Calculated properties

[r2SCAN with HSE06 band edges] laurionite-type Pb(OH)I, Cl_{O}: transition level ε(+1/−1) measured from the VBM = 2.12 eV, transition level ε(+1/−1) measured down from the CBM = 1.56 eV
[r²SCAN] ZrSiSe [P4/nmm, No. 129], (001)-oriented surface, terminated by Se over Zr: E_surf = 0.15 J/m²
[r2SCAN+rVV10] RbMgPO4·6H2O [Pmn21, No. 31]: exfoliation energy without layer relaxation = 220.0 meV/Å², interlayer d-spacing of the bulk = 6.11 Å, closest atomic contact between neighboring layers = 1.59 Å
[r2SCAN with HSE06 band edges] Bi2O3 [P-421c], Sn on Bi's site, in the growth that favours it most (remark: further charges may be stable): formation energy (E_F = E_g/2) = 0.78 eV
[r²SCAN] B11 TiAu [P4/nmm], (001) surface, ending in Au over Ti: change in distance of the outermost Au atoms from the slab midplane on relaxation = 0.04 Å
[HSE] HgBeTe2 [I-42d, No. 122], (102)-oriented surface, terminated by Te over Hg2Be2Te2, from the bulk band edges: electron affinity = 3.60 eV
[r2SCAN with HSE06 band edges] monoclinic ZrO2 [P21/c], interstitial Zn, in the growth that favours it most (remark: further charges may be stable): formation energy E_f of the defect with charge +2 for a Fermi level at the top of the valence band = -3.74 eV, formation energy E_f of the defect with charge +1 for a Fermi level at the top of the valence band = 0.65 eV, formation energy E_f of the defect with charge 0 for a Fermi level at the top of the valence band = 4.44 eV
[r2SCAN+rVV10 with HSE06 band edges] PdGeSeS2 [C2/m], F on Se's site: transition level ε(+1/0) measured from the VBM = 1.15 eV, transition level ε(+1/0) measured down from the CBM = 0.89 eV, transition level ε(0/−1) measured from the VBM = 1.51 eV, transition level ε(0/−1) measured down from the CBM = 0.53 eV